Simulation summary

With G0W0@ωB97X-D3(BJ)//ωB97X-D3(BJ), we obtain for gaseous GeCl2(OH)2 (name: dichlorodihydroxygermane) (remark: not checked against measurements) a binding energy of occupied level 12 (counted from the highest, with levels of like energy grouped) of 25.3 eV, a binding energy of occupied level 13 (counted from the highest, with levels of like energy grouped) of 26.0 eV and a binding energy of occupied level 14 (counted from the highest, with levels of like energy grouped) of 31.9 eV.
With G0W0@ωB97X-D3(BJ)//ωB97X-D3(BJ), we obtain for gaseous SF3Cl (name: chlorotrifluorosulfur) (remark: not checked against measurements) a binding energy of occupied level 12 (counted from the highest, with levels of like energy grouped) of 24.3 eV, a binding energy of occupied level 13 (counted from the highest, with levels of like energy grouped) of 28.3 eV, a binding energy of occupied level 14 (counted from the highest, with levels of like energy grouped) of 37.3 eV and a binding energy of occupied level 15 (counted from the highest, with levels of like energy grouped) of 40.3 eV.